With r²SCAN, we obtain for tetragonal ZnGa (space group P4/mmm) a mean Bader basin volume V_Bader of Zn of 14.8 Å3 and a mean Bader basin volume V_Bader of Ga of 16.9 Å3. With r²SCAN, we obtain for monoclinic La3Fe2Sn4 (space group C2/m) a mean Bader basin volume V_Bader of La of 24.7 Å3, a mean Bader basin volume V_Bader of Fe of 17.3 Å3 and a mean Bader basin volume V_Bader of Sn of 32.5 Å3. With r²SCAN, we obtain for monoclinic AgMgGe2O6 (space group C2/c) a mean Bader basin volume V_Bader of Ag of 14.6 Å3, a mean Bader basin volume V_Bader of Mg of 4.9 Å3, a mean Bader basin volume V_Bader of Ge of 8.0 Å3 and a mean Bader basin volume V_Bader of O of 14.2 Å3. Calculations on tetragonal NdRh2Si2 (space group I4/mmm) with r²SCAN yield a mean Bader basin volume V_Bader of Nd of 18.3 Å3, a mean Bader basin volume V_Bader of Rh of 18.7 Å3 and a mean Bader basin volume V_Bader of Si of 14.5 Å3. With r²SCAN, we obtain for tetragonal CaCu4Si2 (space group I4/mcm) a mean Bader basin volume V_Bader of Ca of 13.6 Å3, a mean Bader basin volume V_Bader of Cu of 13.3 Å3 and a mean Bader basin volume V_Bader of Si of 17.7 Å3. With r²SCAN, we obtain for monoclinic Hf2Nb4Al3C3 (space group C2/c) a mean Bader basin volume V_Bader of Hf of 14.0 Å3, a mean Bader basin volume V_Bader of Nb of 14.7 Å3, a mean Bader basin volume V_Bader of Al of 19.7 Å3 and a mean Bader basin volume V_Bader of C of 11.8 Å3. With r²SCAN, we obtain for Pd5CuGe (space group C2/c) a mean Bader basin volume V_Bader of Pd of 16.1 Å3, a mean Bader basin volume V_Bader of Cu of 11.0 Å3 and a mean Bader basin volume V_Bader of Ge of 12.0 Å3. With r²SCAN, we obtain for YPt2Ge3 (space group C2/m) a mean Bader basin volume V_Bader of Y of 14.5 Å3, a mean Bader basin volume V_Bader of Pt of 22.7 Å3 and a mean Bader basin volume V_Bader of Ge of 16.5 Å3. With r²SCAN, we obtain for LaNiPdSbAs (space group P4/nmm) a mean Bader basin volume V_Bader of La of 21.6 Å3, a mean Bader basin volume V_Bader of Ni of 14.8 Å3, a mean Bader basin volume V_Bader of Pd of 18.6 Å3, a mean Bader basin volume V_Bader of Sb of 23.3 Å3 and a mean Bader basin volume V_Bader of As of 20.7 Å3. Calculations on monoclinic Re2PCl13 (space group P2_1/m) with r2SCAN+rVV10 yield a mean Bader basin volume V_Bader of Re of 12.8 Å3, a mean Bader basin volume V_Bader of P of 5.9 Å3 and a mean Bader basin volume V_Bader of Cl of 28.8 Å3. With r2SCAN+rVV10, we obtain for monoclinic LaAgSn2Se4 (space group P2/m) a mean Bader basin volume V_Bader of Ag of 21.3 Å3, a mean Bader basin volume V_Bader of La of 22.0 Å3, a mean Bader basin volume V_Bader of Sn of 23.5 Å3 and a mean Bader basin volume V_Bader of Se of 30.9 Å3. Calculations on MoFePt6 (space group P4/mmm) with r²SCAN yield a mean Bader basin volume V_Bader of Mo of 12.1 Å3, a mean Bader basin volume V_Bader of Fe of 9.9 Å3 and a mean Bader basin volume V_Bader of Pt of 16.3 Å3. With r2SCAN+rVV10, we obtain for tetragonal Fr2NbBr5Cl (space group I4mm) a mean Bader basin volume V_Bader of Fr of 40.6 Å3, a mean Bader basin volume V_Bader of Nb of 13.1 Å3, a mean Bader basin volume V_Bader of Br of 36.9 Å3 and a mean Bader basin volume V_Bader of Cl of 32.3 Å3. Calculations on orthorhombic Zr2CoIr (space group Amm2) with r²SCAN yield a mean Bader basin volume V_Bader of Zr of 14.0 Å3, a mean Bader basin volume V_Bader of Co of 18.2 Å3 and a mean Bader basin volume V_Bader of Ir of 24.1 Å3. Calculations on tetragonal ordered LaMg0.8Zn0.2 (space group P4/mmm) with r²SCAN yield a mean Bader basin volume V_Bader of La of 31.3 Å3, a mean Bader basin volume V_Bader of Mg of 29.7 Å3 and a mean Bader basin volume V_Bader of Zn of 29.3 Å3. Calculations on monoclinic La2Pd2Ga3 (space group C2/m) with r²SCAN yield a mean Bader basin volume V_Bader of La of 22.6 Å3, a mean Bader basin volume V_Bader of Pd of 21.8 Å3 and a mean Bader basin volume V_Bader of Ga of 19.0 Å3.